## InAlSe$_{2}$ [C2/c], (001) facet, 17.2 Å film
LDA results
remark: doubtful: it includes the strain energy of another functional's geometry
surface energy: 0.5 J/m2

## Ga$_{4}$BNP$_{4}$ [Cm], (010) facet, 7.2 Å film
HSE03 results
remark: doubtful: it includes the strain energy of another functional's geometry
surface energy: 0.6 J/m2

## Nb$_{4}$W$_{5}$ [I4/mmm], (100) facet, 9.6 Å film
r²SCAN+D3(BJ)-ATM results
surface energy: 4.1 J/m2

## KAsF$_{6}$ (potassium hexafluoroarsenate) [C2/m], (001) facet, 12.6 Å film
SevenNet-0 (machine-learned potential) results
surface energy: 0.0 J/m2

## TaAu$_{5}$ [P4/mmm], (110) facet, 6.2 Å film
LDA results
remark: doubtful: it includes the strain energy of another functional's geometry
surface energy: 2.0 J/m2

## HgZn2O3 [Fdd2], (010) surface, 10.2 Å film
r2SCAN results
surface energy: 0.7 J/m2

## TaCo$_{3}$ [P6$_{3}$/mmc], (10$\bar{1}$0) facet, 8.8 Å film
EAM (force field) results
surface energy: 2.5 J/m2

## YAlSi [P$\bar{6}$2m], (10$\bar{1}$0) facet, 12.1 Å film
PBEsol results
surface energy: 1.4 J/m2